Q: What does DFT-LDA give for the neutral H interstitial in MnF<sub>2</sub> (Pbcn) (24-atom cell, F-rich) (remark: doubtful: it includes the strain energy of another functional's geometry)?
A: The formation energy E<sub>f</sub> is 1.5 eV.

Q: What does PET-OMat-S (machine-learned potential) give for FeGaGe(010) (Fddd) (4.3 Å film)?
A: The surface energy γ is 1.1 J/m².